DFT results

- RhMnCl₆ (C2), isolated sheet, 1-layer-thick film: DFT-r2SCAN computed band gap 0.40 eV
- TlCs₂As (P2₁/m): SCAN computed band gap 0.23 eV
- W₃TiO₈ (P2): DFT-HSE06 computed band gap 0.00 eV
- FeN4 (P-1), (110) surface, 7.1 Å film: MVS computed band gap 0.00 eV
- TaB₂ (100) (I4₁/amd), d_slab = 7.9 Å: HISS computed band gap 0.00 eV [observed: bulk TaB2 (P6/mmm): band gap 0 eV (metallic, no gap)]
- Ti4Nb2Mo (P-1), (001) surface, 6.0 Å film: DFT-HSE06 computed band gap 0.00 eV
- Al₂Au₂Sr, (100) thin film, ~9 Å thick, indexed on the ordered crystal's axes, outermost Al replaced by Ge: DFT-HSE06 computed band gap 0.00 eV
- Al₅Sc₄Mg (101) (P4/mmm), d_slab = 9.3 Å: DFT-PBEsol computed band gap 0.00 eV
- CdFrP (101) (P4/nmm), d_slab = 8.0 Å: DFT-HSE06 computed band gap 0.67 eV
- ordered In₀.₈Ga₀.₂P₀.₈As₀.₂ (100) (Imm2), d_slab = 6.2 Å: HSEsol computed band gap 0.93 eV
- CuCsS (Cmcm): DFT-HSE06 computed band gap 2.78 eV
- ZnLiKO₂ (C2/m): HISS computed band gap 4.78 eV